{"formula": "Sc2OsIr", "sg": "Fm-3m", "case": "(110) surface", "xc": "r2SCAN meta-GGA", "surface energy [J/m^2]": 2.27}
{"formula": "MgZnO2", "sg": "Pna21", "case": "temperature: 300", "xc": "Boltzmann equation in r2SCAN", "Tr(κL)/3 (r2SCAN, T = 300 K) [W/mK]": 25.0, "worst-direction phonon thermal conductivity kph at 300 K (Boltzmann transport, r2SCAN) [W/mK]": 23.67, "max-to-min anisotropy ratio of the phonon thermal conductivity at 300 K from r²SCAN BTE calculations": 1.14, "r2SCAN BTE mode-averaged phonon linewidth normalized by frequency at 300 K [%]": 0.87, "coherence fraction κC/(κP + κC) at 300 K from r2SCAN BTE calculations [%]": 1.01}
{"formula": "suanite (Mg2B2O5)", "xc": "HSE06 hybrid DFT", "maximum directional lattice thermal conductivity κ_lat at T = 300 K (BTE with HSE06 force constants) [W/mK]": 8.91}
{"formula": "PdIn6Sn2", "sg": "C2", "case": "(001) surface", "xc": "r2SCAN+rVV10", "work function φ [eV]": 4.15}
{"formula": "Ag3Ga3SiS8", "sg": "P-4", "xc": "r2SCAN meta-GGA", "BTE-calculated LTC along the a axis at 300 K using r2SCAN [W/mK]": 1.13, "b-axis κl at T = 300 K obtained by solving the BTE with the r²SCAN functional [W/mK]": 1.13, "lattice thermal conductivity κL in the c direction at 300 K from the phonon BTE with the r2SCAN functional [W/mK]": 1.00, "phonon mean free path at which the normalized cumulative κL reaches 0.5 (BTE with r2SCAN, T = 300 K) [nm]": 35.6, "average lattice thermal conductivity κL at 300 K without isotope scattering (Boltzmann transport equation, r2SCAN) [W/mK]": 1.09, "Γ_4ph/Γ_total of heat-carrying phonons at 300 K (r2SCAN, BTE) [%]": 24.1}
{"formula": "CaI2", "sg": "P-3m1", "xc": "rev-vdW-DF2", "ΔHf [eV atom⁻¹]": -1.67, "experiment": "formation enthalpy -533.5 kJ/mol (single crystal, 298 K)"}
{"formula": "Pd2AsTe", "sg": "P2_1/c", "xc": "r2SCAN meta-GGA", "mean atomic volume [Å³/atom]": 19.7}
{"formula": "KZnScTe3", "sg": "Cmcm", "xc": "r2SCAN meta-GGA", "κL along the highest-κ direction at 300 K (r2SCAN, BTE) [W/mK]": 2.25}
{"formula": "CdMnAl4S8", "sg": "P-4", "xc": "r2SCAN+rVV10", "maximum local magnetic moment [μ_B]": 4.23, "spontaneous magnetization [T]": 0.00, "energetic preference for ferromagnetism over the lowest-lying alternative ordering [meV per magnetic atom]": -3}
{"formula": "ScCrTeO6", "sg": "P321", "xc": "r2SCAN meta-GGA", "incompressibility [GPa]": 183}
{"formula": "K5AuP2", "sg": "P6_3/mmc", "xc": "HSE06 hybrid DFT", "calculated smallest direct gap [eV]": 1.21}
{"formula": "ScZr3N4", "sg": "Pm-3m", "xc": "linear response in r2SCAN", "electron-phonon coupling constant λ": 0.595}
{"formula": "ScNi5", "sg": "F-43m", "xc": "r2SCAN meta-GGA", "ΔHf [eV atom⁻¹]": -0.23}
{"formula": "Th3N4", "sg": "R-3m", "xc": "r2SCAN, Reuss's bound at 300 K", "r2SCAN Reuss-averaged bulk modulus at 300 K [GPa]": 142.0}
{"formula": "Na3MoN3", "sg": "Cc", "xc": "r2SCAN meta-GGA", "volumetric mass density [g cm⁻³]": 3.26, "formation energy with respect to competing phases [meV atom⁻¹]": -57, "cohesion energy [eV atom⁻¹]": 3.86}
{"formula": "Rh2UO6", "sg": "P42/mnm", "xc": "r2SCAN meta-GGA", "BTE-calculated LTC along the a axis at 300 K using r2SCAN [W/mK]": 21.01, "b-axis κl at T = 300 K obtained by solving the BTE with the r²SCAN functional [W/mK]": 21.01, "lattice thermal conductivity κL in the c direction at 300 K from the phonon BTE with the r2SCAN functional [W/mK]": 23.45, "phonon mean free path at which the normalized cumulative κL reaches 0.5 (BTE with r2SCAN, T = 300 K) [nm]": 78.4, "average lattice thermal conductivity κL at 300 K without isotope scattering (Boltzmann transport equation, r2SCAN) [W/mK]": 21.90, "Γ_4ph/Γ_total of heat-carrying phonons at 300 K (r2SCAN, BTE) [%]": 2.9}
{"formula": "CuBSeS", "sg": "Cc", "xc": "Boltzmann equation in the hybrid HSE06", "coherence fraction κC/κL at 300 K (HSE06, BTE) [%]": 1.84, "κL,max/κL,min at 300 K (HSE06, BTE)": 1.24, "phonon thermal conductivity κph at 300 K in the direction of poorest heat conduction, calculated with HSE06 [W/mK]": 6.41, "average phonon broadening relative to mode frequency at 300 K from the BTE with the HSE06 hybrid functional [%]": 1.78, "direction-averaged lattice thermal conductivity κ_lat at 300 K from the HSE06 phonon BTE [W/mK]": 7.17}
{"formula": "Ca2AlF7", "sg": "Pnma", "xc": "TASK", "calculated Eg,dir^TASK − Eg,fund^TASK [eV]": 0.00}
{"formula": "Ba4ZrO6", "sg": "R-3c", "xc": "r2SCAN0", "ΔHf [eV atom⁻¹]": -3.12}
{"formula": "Pd8Ge2Si", "sg": "C2/m", "xc": "r2SCAN meta-GGA", "elastic shear modulus [GPa]": 29, "tensile modulus [GPa]": 82}
{"formula": "HfZr2N", "sg": "C222_1", "case": "(221) surface", "xc": "r2SCAN meta-GGA", "surface energy [J/m^2]": 2.19}
{"formula": "wolframite-type MnMoO4", "sg": "P2/c", "xc": "r2SCAN+U", "net magnetic moment μ [μB/atom]": 0.00}
{"formula": "GeSi7", "sg": "P-43m", "xc": "r2SCAN+rVV10", "κL along the highest-κ direction at 300 K (r2SCAN, BTE) [W/mK]": 67.48}
{"formula": "NbVW2", "sg": "Immm", "xc": "r2SCAN meta-GGA", "volumetric mass density [g cm⁻³]": 13.54, "formation energy with respect to competing phases [meV atom⁻¹]": 46, "cohesion energy [eV atom⁻¹]": 6.79, "DOS at the Fermi level [per eV per atom]": 0.79}